1. gas-phase dissociative ionization e⁻ + Rh(hfac)(CO) → Rh(hfac)⁺ + CO + 2 e⁻, hfac: hexafluoroacetylacetonato: PBE0-D3(BJ)//ωB97X-D3(BJ) (remark: not checked against measurements) 0 K thermochemical limit for the reaction 10.23 eV
2. dissociative electron ionisation of isolated W(C6H6)2 (products: W(C6H6), C6H6⁺, 2 e⁻): r2SCAN-D4//ωB97X-D3(BJ) (remark: not checked against measurements; a ground state's spin is unsure) 0 K thermochemical limit for the reaction 13.10 eV
3. gas-phase dissociative ionization e⁻ + Ru(CO)(PMe3) → Ru(PMe3)⁺ + CO + 2 e⁻: ωB97M-V//ωB97X-D3(BJ) (remark: not checked against measurements; far from the other functionals; a ground state's spin is unsure) 0 K thermochemical limit for the reaction 7.50 eV
4. the gas-phase dissociative ionization e⁻ + BMe2(NCO) → BMe2⁺ + NCO + 2 e⁻: PBE0-D3(BJ)//ωB97X-D3(BJ) (remark: not checked against measurements) 0 K thermochemical limit for the reaction 11.86 eV
5. F⁺ fragment ion production via e⁻ + SF5Br → SF4Br + F⁺ + 2e⁻ in the gas phase: B2GP-PLYP-D3(BJ)//ωB97X-D3(BJ) (remark: not checked against measurements; a species has a lower, rearranged form) 0 K thermochemical limit for the reaction 21.53 eV
6. Fe⁻ + I channel of DEA to gaseous FeI: CCSD(T)//ωB97X-D3(BJ) (remark: not checked against measurements; includes a large, rough spin-orbit shift; a ground state's spin is unsure) 0 K thermochemical limit for the reaction 2.17 eV
7. the gas-phase dissociative electron attachment e⁻ + ZrH2 → ZrH + H⁻: B2GP-PLYP-D3(BJ)//ωB97X-D3(BJ) (remark: not checked against measurements; a ground state's spin is unsure) 0 K thermochemical limit for the reaction 2.48 eV
8. polar dissociation of an isolated SnCl2(OH)2 molecule to SnCl(OH)2⁺ and Cl⁻ by electron impact: PBE0-D3(BJ)//ωB97X-D3(BJ) (remark: not checked against measurements) 0 K thermochemical limit for the reaction 8.37 eV
9. gas-phase ion-pair formation e⁻ + MoMe → Mo⁺ + CH3⁻ + e⁻: r2SCAN-D4//ωB97X-D3(BJ) (remark: not checked against measurements) 0 K thermochemical limit for the reaction 9.55 eV
10. dissociative electron ionisation of isolated TaF4(NCO) (products: TaF4, NCO⁺, 2 e⁻): B2GP-PLYP-D3(BJ)//ωB97X-D3(BJ) (remark: not checked against measurements) 0 K thermochemical limit for the reaction 16.50 eV
11. dipolar dissociation (DD) channel e⁻ + Co(CO)(NO)(OH2) → [NO]⁻ + [Co(CO)(OH2)]⁺ + e⁻ (gas phase): ωB97M-V//ωB97X-D3(BJ) (remark: not checked against measurements; unsure, as CCSD(T) disagrees; spin-contaminated) 0 K thermochemical limit for the reaction 7.34 eV
12. the gas-phase dissociative ionization e⁻ + MoOF2 → MoF2⁺ + O + 2 e⁻: PBE0-D3(BJ)//ωB97X-D3(BJ) (remark: not checked against measurements) 0 K thermochemical limit for the reaction 15.34 eV
13. gas-phase dissociative ionization e⁻ + Se(SMe)2 → Se(SMe) + SMe⁺ + 2 e⁻: PBE0-D3(BJ)//ωB97X-D3(BJ) (remark: not checked against measurements) 0 K thermochemical limit for the reaction 11.22 eV
14. gas-phase ionizing electron–Rh(O2CH)2 collision yielding Rh(O2CH) + O2CH⁺ + 2e (fragment ion rearranged): B2GP-PLYP-D3(BJ)//ωB97X-D3(BJ) (remark: not checked against measurements) 0 K thermochemical limit for the reaction 11.38 eV
15. the gas-phase dissociative ionization e⁻ + SbH2(NH2) → SbH(NH2)⁺ + H + 2 e⁻: ωB97M-V//ωB97X-D3(BJ) (remark: not checked against measurements) 0 K thermochemical limit for the reaction 9.93 eV
16. gas-phase ion-pair formation e⁻ + B(OiPr)3 → B(OiPr)2⁺ + OiPr⁻ + e⁻: PBE0-D3(BJ)//ωB97X-D3(BJ) (remark: not checked against measurements) 0 K thermochemical limit for the reaction 9.52 eV